First-principles data

ωB97M(2)//PBE0-D3(BJ) run on gaseous TaEt3 (remark: a ground state's spin is unsure) finished: singlet–triplet gap, E(triplet) − E(singlet) = 12.7 kJ/mol
r2SCAN+rVV10 on rescaled PBEsol geometries run on Ru (space group P63/mmc), (20-21) surface, unreconstructed, terrace ending in a close pair of planes, vicinal to (10-10), lowest-energy edge termination in PBEsol, whose least coordinated atom is Ru with 8 neighbours (remark: not checked against measurements) finished: surface energy σ = 3.62 J/m^2
RPBE ΔSCF on r2SCAN+rVV10 geometries run on bare NiSi(010), in the setting Pnma, whose b is the shortest axis, surface Si atom (bonded to 4 Ni and Si, and to B of the adsorbate; 0.1 Å above the adsorbate-free surface's top heavy atom) beside reacted BCl3 (split into BCl2 (on Ni and Si) and Cl (on Si)), coverage 0.89 per nm² (remark: its lab check passed, but had no case like this; the thin slab distorts; the surface is metastable, as it has a lower form; other products may be lower) finished: Si 2p3/2 XPS peak position on a Fermi-referenced binding-energy scale calibrated with one measured line = 98.97 eV, XPS chemical shift of Si 2p3/2 from the substrate component = -0.71 eV
r2SCAN+rVV10 run on clean Si(001)-2×1, band of the scissor of BH2 bonded to two Ge (one mode per cell) at the reacting site after the step BH3(g) → BH2* + H* (at the two atoms of one dimer (bare Ge and bare Ge)), 2.4 nm² cell (remark: not checked against measurements; this method's intensities are noisy on Si and Ge, and weak ones by twofold or more; the product may have lower forms) finished: per-cell infrared absorption intensity for light polarized normal to the surface = 8.5 km/mol